{"compound": "the second transition state in the aqueous cleavage of the Zr-N bond of ZrF3-NH2 (a cluster model of the oxidised surface of a nitride of Zr) by H2O2 (keeping its O-O bond)", "system": "3 further explicit waters, etchant at 1 mol/L, a path on which the metal first binds the new group; at this point: 3 H transfers", "method": "B3LYP-D4/C-PCM", "Zr-N distance (bond to the leaving group) [Å]": 2.395, "magnitude of the imaginary frequency [cm-1]": 631}